First-principles data

Formula; Space group; Method; Result
orthorhombic Mn4As3P; Pmm2; DFT-r2SCAN; "first-neighbor distance r(Mn–P) 2.51 Å; first-neighbor distance r(Mn–As) 2.54 Å"
tetragonal ScHf2Al9; P4/mmm; DFT-r2SCAN; "minimum Al–Al interatomic distance 2.87 Å; first-neighbor distance r(Hf–Al) 2.87 Å; first-neighbor distance r(Sc–Al) 2.87 Å"
cubic ZrTaCr4; F-43m; DFT-r2SCAN; "minimum Cr–Cr interatomic distance 2.47 Å; first-neighbor distance r(Ta–Cr) 2.90 Å; first-neighbor distance r(Zr–Cr) 2.90 Å"
orthorhombic ZrCu3; Pmmn; DFT-r2SCAN; "minimum Cu–Cu interatomic distance 2.50 Å; first-neighbor distance r(Zr–Cu) 2.68 Å"
RbY5Po8; C2/m; r2SCAN+rVV10; "first-neighbor distance r(Y–Po) 3.09 Å; first-neighbor distance r(Rb–Po) 4.05 Å"
monoclinic Sr2Pt6GaGe; C2/m; DFT-r2SCAN; "first-neighbor distance r(Pt–Ge) 2.48 Å; first-neighbor distance r(Pt–Ga) 2.53 Å; first-neighbor distance r(Sr–Pt) 3.15 Å"
tetragonal LiFePuO6; P4_2nm; DFT-r2SCAN; "first-neighbor distance r(Fe–O) 1.75 Å; first-neighbor distance r(Pu–O) 1.89 Å; first-neighbor distance r(Li–O) 1.97 Å"
tetragonal Mg30AlTiO32; P4/mmm; r2SCAN+U; "first-neighbor distance r(Al–O) 1.87 Å; first-neighbor distance r(Mg–O) 1.98 Å; first-neighbor distance r(Ti–O) 2.23 Å"
monoclinic ZnGe13Si17P; Pm; DFT-r2SCAN; "first-neighbor distance r(Si–P) 2.26 Å; first-neighbor distance r(Zn–P) 2.34 Å; minimum Si–Si interatomic distance 2.35 Å; first-neighbor distance r(Ge–P) 2.36 Å; first-neighbor distance r(Ge–Si) 2.39 Å; first-neighbor distance r(Zn–Si) 2.39 Å"
trigonal Nb10Si6C; P-31m; DFT-r2SCAN; "first-neighbor distance r(Nb–C) 2.23 Å; minimum Nb–Nb interatomic distance 2.62 Å; first-neighbor distance r(Nb–Si) 2.64 Å"
monoclinic LaY2ScTe4; P2/m; r2SCAN+rVV10; "first-neighbor distance r(Y–Te) 3.02 Å; first-neighbor distance r(Sc–Te) 3.03 Å; first-neighbor distance r(La–Te) 3.15 Å"
orthorhombic AgIn; Pmmn; DFT-r2SCAN; first-neighbor distance r(Ag–In) 2.93 Å
orthorhombic AgAuF4 (silver tetrafluoroaurate); Fddd; DFT-r2SCAN; "first-neighbor distance r(Au–F) 1.95 Å; first-neighbor distance r(Ag–F) 2.48 Å"
tetragonal Ru4PtGa5; P4/mmm; DFT-r2SCAN; "first-neighbor distance r(Ru–Ga) 2.54 Å; first-neighbor distance r(Pt–Ga) 2.69 Å"
Rb2UTaO6; Fm-3m; r2SCAN+U; "first-neighbor distance r(Ta–O) 2.01 Å; first-neighbor distance r(U–O) 2.18 Å; first-neighbor distance r(Rb–O) 2.96 Å"
monoclinic Rh2Se2BrCl; Cm; r2SCAN+rVV10; "first-neighbor distance r(Rh–Se) 2.40 Å; first-neighbor distance r(Rh–Cl) 2.50 Å; first-neighbor distance r(Rh–Br) 2.59 Å"
monoclinic Hf4NS5; C2/m; DFT-r2SCAN; "first-neighbor distance r(Hf–N) 2.26 Å; first-neighbor distance r(Hf–S) 2.49 Å"
La6ScIn; P4/mmm; DFT-r2SCAN; "first-neighbor distance r(La–In) 3.61 Å; minimum La–La interatomic distance 3.61 Å; first-neighbor distance r(La–Sc) 3.62 Å"
orthorhombic Pd5AuSn4; Immm; DFT-r2SCAN; "first-neighbor distance r(Pd–Sn) 2.70 Å; first-neighbor distance r(Au–Sn) 2.83 Å"
RbKSc2S4; P-6m2; DFT-r2SCAN; "first-neighbor distance r(Sc–S) 2.62 Å; first-neighbor distance r(K–S) 3.15 Å; first-neighbor distance r(Rb–S) 3.27 Å"
tetragonal K2NiBr2Cl4; I4/mmm; r2SCAN+U+rVV10; "first-neighbor distance r(Ni–Cl) 2.23 Å; first-neighbor distance r(Ni–Br) 2.39 Å; first-neighbor distance r(K–Cl) 3.41 Å"
monoclinic Dy2HgO4; C2/m; DFT-r2SCAN; "first-neighbor distance r(Hg–O) 1.99 Å; first-neighbor distance r(Dy–O) 2.21 Å"
Y8GeSb3Te4; R-3m; r2SCAN+rVV10; "first-neighbor distance r(Y–Ge) 2.90 Å; first-neighbor distance r(Y–Sb) 3.02 Å; first-neighbor distance r(Y–Te) 3.11 Å"
trigonal K3Mg2VF9; P-3m1; r2SCAN+U; "first-neighbor distance r(Mg–F) 1.98 Å; first-neighbor distance r(V–F) 2.07 Å; first-neighbor distance r(K–F) 2.84 Å"
La4MgGa3; P4/mmm; DFT-r2SCAN; "first-neighbor distance r(La–Ga) 3.26 Å; first-neighbor distance r(La–Mg) 3.35 Å"
monoclinic CsAgSnBr4; P2_1/m; r2SCAN+rVV10; "first-neighbor distance r(Ag–Br) 2.53 Å; first-neighbor distance r(Sn–Br) 2.68 Å; first-neighbor distance r(Cs–Br) 3.55 Å"
orthorhombic Ce2Pd3Ge5; Ibam; DFT-r2SCAN; "first-neighbor distance r(Pd–Ge) 2.45 Å; first-neighbor distance r(Ce–Ge) 3.09 Å"
Cs3Ru2Cl9; P63/mmc; r2SCAN+rVV10; "first-neighbor distance r(Ru–Cl) 2.34 Å; first-neighbor distance r(Cs–Cl) 3.50 Å"
monoclinic Na2PuSnS4; P2/m; DFT-r2SCAN; "first-neighbor distance r(Sn–S) 2.74 Å; first-neighbor distance r(Pu–S) 2.77 Å; first-neighbor distance r(Na–S) 2.92 Å"
orthorhombic ZrFeZn2; Cmcm; DFT-r2SCAN; "minimum Zn–Zn interatomic distance 2.43 Å; first-neighbor distance r(Fe–Zn) 2.50 Å; first-neighbor distance r(Zr–Fe) 2.78 Å"
tetragonal MoFe4Ir15; P4/mmm; DFT-r2SCAN; "first-neighbor distance r(Fe–Ir) 2.66 Å; minimum Ir–Ir interatomic distance 2.69 Å; first-neighbor distance r(Mo–Ir) 2.70 Å"
monoclinic Fr2Na3Br5; C2/m; r2SCAN+rVV10; "first-neighbor distance r(Na–Br) 2.85 Å; first-neighbor distance r(Fr–Br) 3.60 Å"